Calculated properties

DFT-PBE gives TaW [Cmmm] a mean atomic volume of 17.1 Å^3/atom.

HSE06@PBE predicts that SiGeN2O [Cc] (-2% uniaxial strain along [100]) has a calculated direct gap Eg,dir of 5.363 eV.

DFT (r2SCAN) predicts that KLaHfTiO₆ [F4̄3m, #216] (at 9 GPa) has a cell parameter a of 7.883 Å, a mass per unit volume of 6.784 g/cm^3, an average nearest-neighbor distance of 2.105 Å, a shortest Ti nearest-neighbour distance of 1.922 Å, a maximum first-shell Ti–neighbour separation r_max of 1.922 Å and a volumetric strain of -4.211 %.

DFT-PBEsol predicts that B2 NiAl [Pm3̄m, #221] has a cell parameter a of 2.866 Å, a mass per unit volume of 6.040 g/cm^3, an average nearest-neighbor distance of 2.482 Å, a shortest Al nearest-neighbour distance of 2.482 Å and a maximum first-shell Al–neighbour separation r_max of 2.482 Å. Experiment gives it a = 2.881 Å (B2) and a density of 5.9 g/cm³ (B2).

PET-OMAD-S (machine-learned potential) gives Cu₂TlInSe₄ [I4̄, #82] a frequency of the lowest Γ-point optical mode (negative values denote imaginary frequencies) of 48.91 1/cm.

DFT-PBEsol gives KCrAs₂O₇ [C2, #5] (-3% biaxial strain in the (001) plane) (remark: doubtful: the cells may differ in a second way, such as a distortion that only some of them made, so their differences needn't come from the stated change) a cell parameter a of 7.467 Å, a c-axis length of 7.866 Å, a mass per unit volume of 3.040 g/cm^3, an average nearest-neighbor distance of 1.819 Å, a shortest O nearest-neighbour distance of 1.697 Å and a maximum first-shell O–neighbour separation r_max of 1.786 Å.

CHGNet 0.3.0 (machine-learned potential) gives FeSi-type RuSi (-1.5% biaxial strain in the (001) plane) a frequency of the lowest Γ-point optical mode (negative values denote imaginary frequencies) of 11.72 1/cm.

PET-MAD-S 1.6 (machine-learned potential) predicts that YGa₂Al₃N₆ [Cm, #8] has a frequency of the lowest Γ-point optical mode (negative values denote imaginary frequencies) of 100.9 1/cm.